First-principles data

Within r2SCAN meta-GGA, the Ag$_{Al}$ defect in chalcopyrite copper aluminum telluride (with 6.25% silver) is found to have a lattice parameter a of 6.044 Å, a unit-cell parameter c of 12.02 Å, an average distance from the dopant site to its 4 nearest neighbors of 2.730 Å and a volumetric strain based on volume per atom of 0.173 %.
YCuAl [P31m] was studied in r2SCAN meta-GGA, where its lattice parameter a equals 7.030 Å and its unit-cell parameter c equals 3.999 Å.
The Au$_{Ag}$ defect in Pd$_{2}$AgSe$_{4}$ [I4$_{1}$/amd, #141] (on 1 of 4 sublattice sites) was studied in DFT (PBEsol), where its lattice parameter a equals 7.533 Å, its unit-cell parameter c equals 10.62 Å, its average distance from the dopant site to its 4 nearest neighbors equals 2.555 Å and its volumetric strain based on volume per atom equals -0.079 %.
Within r2SCAN meta-GGA, the Pt$_{Li}$ defect (site 1 of 3) in Li$_{7}$TaO$_{6}$ [R3, #146] (on 1 of 28 sublattice sites) is found to have a lattice parameter a of 5.551 Å, a unit-cell parameter c of 14.54 Å, an average distance from the dopant site to its 3 nearest neighbors of 2.161 Å and a volumetric strain based on volume per atom of 2.673 %.